| compound | space group | case | functional | remark | result |
|---|---|---|---|---|---|
| Be₅Sc | P6/mmm, no. 191 | - | r²SCAN | - | D(E) averaged from about 0.4 eV below to about 0.4 eV above E_F 0.244 states/eV per atom |
| ordered Ta₀.₅Nb₀.₅C | P4/mmm, no. 123 | neutral Ta antisite on the Nb site (Ta(Nb)), 32-atom cell | PBE | - | D(E) averaged from about 0.4 eV below to about 0.4 eV above E_F 0.330 states/eV per atom |
| Fe₃Co₂Ni | P4/mmm, no. 123 | neutral Fe antisite on the Co site (Fe(Co)), 24-atom cell | LDA | - | D(E) averaged from about 0.4 eV below to about 0.4 eV above E_F 1.194 states/eV per atom; DOS spin polarization near E_F -50.54 %; total spin magnetic moment of the cell 47.24 Bohr magnetons; maximum site-projected spin moment 2.536 Bohr magnetons |
| SrAl4 | I4/mmm | Cs substituting for Sr, 1 in 5 | revPBE | - | D(E) averaged from about 0.4 eV below to about 0.4 eV above E_F 0.267 states/eV per atom |
| TaPt₃S₂Se₆ | Pm, no. 6 | neutral Pt vacancy (V(Pt)) (next to 2 S, 4 Se and 2 Ta), 36-atom cell | PBE+D3(BJ) | - | D(E) averaged from about 0.4 eV below to about 0.4 eV above E_F 0.267 states/eV per atom |
| Cu₃SSe₂ | Cmcm, no. 63 | P atom occupying a Se lattice site (P(Se)), 1 in 12 | PBE | - | D(E) averaged from about 0.4 eV below to about 0.4 eV above E_F 0.376 states/eV per atom |
| Hf6C5 | C2/m | Cl substituting for C (site 3 of 3), 20% Cl | PBEsol | - | D(E) averaged from about 0.4 eV below to about 0.4 eV above E_F 0.301 states/eV per atom |
| Al₄N₂SbP | Pm, no. 6 | - | LDA | - | D(E) averaged from about 0.4 eV below to about 0.4 eV above E_F 0.126 states/eV per atom |
| Cu₃Ge | P6̄m2, no. 187 | neutral Cu vacancy (V(Cu)) (next to 12 Cu), 36-atom cell | PBEsol | doubtful | D(E) averaged from about 0.4 eV below to about 0.4 eV above E_F 0.280 states/eV per atom |
| Y₃Sc₂InP₆ | P3m1, no. 156 | - | LDA | - | D(E) averaged from about 0.4 eV below to about 0.4 eV above E_F 0.177 states/eV per atom |
| PtCu₃ | Pm3̄m, no. 221 | Zn atom occupying a Pt lattice site (Zn(Pt)), 1 in 8 | LDA | - | D(E) averaged from about 0.4 eV below to about 0.4 eV above E_F 0.348 states/eV per atom |
| Si₄GeC₃ | P4̄3m, no. 215 | B atom occupying a Ge lattice site (B(Ge)), 1 in 4 | PBEsol | doubtful | D(E) averaged from about 0.4 eV below to about 0.4 eV above E_F 0.181 states/eV per atom |
| Ru2ZnSi | P4/mmm | Fe substituting for Ru, 12.5% Fe | PBE | - | D(E) averaged from about 0.4 eV below to about 0.4 eV above E_F 0.703 states/eV per atom; DOS spin polarization near E_F -20.92 %; total spin magnetic moment of the cell 2.853 Bohr magnetons; maximum site-projected spin moment 2.134 Bohr magnetons |
| Cu₆GaSn | P6̄m2, no. 187 | - | PBEsol | - | D(E) averaged from about 0.4 eV below to about 0.4 eV above E_F 0.304 states/eV per atom |
| Pd₆InPb | P4/mmm, no. 123 | - | PBE | doubtful | D(E) averaged from about 0.4 eV below to about 0.4 eV above E_F 0.516 states/eV per atom |
| Sr₂HfRuO₆ | I4/m, no. 87 | - | PBE | - | D(E) averaged from about 0.4 eV below to about 0.4 eV above E_F 0.282 states/eV per atom; DOS spin polarization near E_F -71.87 %; maximum site-projected spin moment 1.242 Bohr magnetons |